DFT results

Q: What does DFT (PBEsol) give for the band of the antisymmetric Si-O stretch of O bonded to two Si (one mode per cell) at the reacting site after the step O-H* + SiH3(NiPr2) → O-SiH3* + HNiPr2 on α-cristobalite SiO$_2$(101) surface with 4.9 single silanol groups per nm² (supercell cross-section 1.6 nm²) (remark: not checked against measurements; another conformer than in r2SCAN+rVV10; the product may have lower forms)?
A: The absolute IR intensity A per cell (E-field perpendicular to the surface) is 260 km/mol.

Task: estimate the rev-vdW-DF2 result for the band of the Si-H stretch of SiH bonded to Ge and two Si (one mode per cell) at the reacting site after the step Br* + H* → HBr(g) (at two bonded surface atoms (Ge-Br and Ge-H)) on otherwise H-covered Si(110) (1.3 nm² cell) (remark: not checked against measurements; the product may have lower forms).
Answer: absolute IR intensity A per cell (E-field perpendicular to the surface) 5.8 km/mol

Q: What does DFT (PBEsol) give for the band of the antisymmetric Si-N stretch of NH bonded to two Si (one mode per cell) at the reacting site before the step N-H* + Hf(NMe2)4 → N-Hf(NMe2)3* + HNMe2 on NH$_2$/NH-terminated β-Si$_3$N$_4$(0001) (6.0 NH$_2$ nm⁻², 6.0 NH nm⁻²) (supercell cross-section 1.5 nm²) (remark: not checked against measurements; less sure, as it couples to atoms that were held)?
A: The absolute IR intensity A per cell (E-field perpendicular to the surface) is 2.7 km/mol.